Formula; Space group; Case; Functional; Result
titanium niobium carbide TiNb3C4; Pm-3m; -; GGA-PBEsol; enthalpy of formation -0.7 eV per atom
Cu2GaBTe4; I-4; ε_[100] = +1%, uniaxial; rev-vdW-DF2; computed band gap 0.5 eV
Y-La-Ag-Cu compound YLaAgCu; F-43m; -; HSEsol; computed band gap 0.0 eV
In5NP3As; Imm2; ε_[100] = -3%, uniaxial; r²SCAN; mean atomic volume 24 Å³ per atom
Mg2Sc2N2SO; I4/mmm; -; HISS; bulk modulus K 163 GPa
RbMoSO6; P312; -; r²SCAN; mean atomic volume 15 Å³ per atom
Sr4PbS5; I4/mmm; on the lattice of Sr4CaS5; r²SCAN; computed minimum direct energy gap 1.705 eV
calcium silver arsenide CaAg2As2; P-3m1; -; HSE; DOS near EF (about ±0.2 eV) 0.425 states/eV per atom
RbScSbH; P3m1; -; HSEsol; computed band gap 2.4 eV
strontium lanthanum cobalt nitride SrLaCo2N2; P-4m2; -; TPSS; DOS near EF (about ±0.2 eV) 0.514 states/eV per atom
gallium aluminum nitride GaAl2N3; I4/mmm; -2.4% biaxial strain parallel to (001); GGA-PBEsol; "min. optical phonon freq. at Γ (imag. as negative) 208.5 cm⁻¹; orientation-averaged phonon thermal conductivity at room temperature 31.78 W m⁻¹ K⁻¹; lattice thermal conductivity κ⊥ (normal to c) at room temperature 37.19 W m⁻¹ K⁻¹; κl,avg (300 K, no isotope scattering) 32.02 W m⁻¹ K⁻¹"
potassium magnesium zirconium sulfide K2MgZrS4; P2/m; -; vdW-DF3-opt1; computed band gap 1.1 eV